DFT results

When Na2Fe(SO4)2·2H2O (P21/c) is calculated with r2SCAN+U, the elastic constant (C11) is 78.7 GPa, the elastic constant (C12) is 26.5 GPa, the elastic constant (C13) is 39.2 GPa, the elastic constant (C22) is 70.3 GPa, the elastic constant (C23) is 27.6 GPa and the elastic constant (C33) is 87.7 GPa.
We ran r2SCAN meta-GGA on Sc4C7 (P21/c) and found that its elastic constant (C46) is 8.8 GPa.
We ran r2SCAN meta-GGA on La2Au3Al4Si2 (Cmmm) and found that its elastic constant (C44) is 64.3 GPa, its elastic constant (C55) is 47.2 GPa and its elastic constant (C66) is 62.8 GPa.
When GeV2O4F2 (Pnma) is calculated with r2SCAN+U, the elastic constant (C44) is 78.2 GPa, the elastic constant (C55) is 74.4 GPa and the elastic constant (C66) is 70.5 GPa.
When RaSr2Mn2Si4O14 (C2) is calculated with r2SCAN+U, the elastic constant (C11) is 180 GPa, the elastic constant (C12) is 69.0 GPa, the elastic constant (C13) is 60.1 GPa, the elastic constant (C22) is 218 GPa, the elastic constant (C23) is 60.8 GPa and the elastic constant (C33) is 169 GPa.
When Ni2Pd4P3 (Amm2) is calculated with r2SCAN meta-GGA, the elastic constant (C11) is 194 GPa, the elastic constant (C12) is 154 GPa, the elastic constant (C13) is 118 GPa, the elastic constant (C22) is 250 GPa, the elastic constant (C23) is 153 GPa and the elastic constant (C33) is 185 GPa.
We ran r2SCAN+rVV10 on C7H5ONS (P21) and found that its elastic constant (C44) is 2.8 GPa, its elastic constant (C55) is 5.9 GPa, its elastic constant (C66) is 4.8 GPa, its elastic constant (C15) is 0.2 GPa, its elastic constant (C25) is 0.1 GPa and its elastic constant (C35) is -5.8 GPa.
When CrPdP (P-62m) is calculated with r2SCAN meta-GGA, the elastic constant (C11) is 224 GPa, the elastic constant (C12) is 132 GPa, the elastic constant (C13) is 114 GPa, the elastic constant (C33) is 198 GPa and the elastic constant (C44) is 72.3 GPa.
We ran r2SCAN+U on Ag3NiF6 (P21/c) and found that its elastic constant (C44) is 18.0 GPa, its elastic constant (C55) is 11.7 GPa, its elastic constant (C66) is 26.1 GPa, its elastic constant (C15) is 9.6 GPa, its elastic constant (C25) is 6.4 GPa and its elastic constant (C35) is -1.7 GPa.
When C20H20N4O18Tb2 (P-1) is calculated with r2SCAN+rVV10, the elastic constant (C45) is 1.6 GPa, the elastic constant (C46) is 3.1 GPa and the elastic constant (C56) is -0.5 GPa.
We ran r2SCAN meta-GGA on Hf2CoP (P21/m) and found that its elastic constant (C44) is 118 GPa, its elastic constant (C55) is 93.4 GPa, its elastic constant (C66) is 119 GPa, its elastic constant (C15) is -6.3 GPa, its elastic constant (C25) is -0.6 GPa and its elastic constant (C35) is -15.9 GPa.
We ran r2SCAN+U on gasparite-(Ce) (cerium arsenate) and found that its elastic constant (C44) is 45.3 GPa, its elastic constant (C55) is 40.8 GPa, its elastic constant (C66) is 40.9 GPa, its elastic constant (C15) is 2.5 GPa, its elastic constant (C25) is -11.7 GPa and its elastic constant (C35) is -9.2 GPa.